First-principles data

cubic Ru-Ni-Pb compound RuNi₂Pb (Fm-3m, cubic) was studied in vdW-DF, where its cell volume per atom equals 15.3 A^3/atom.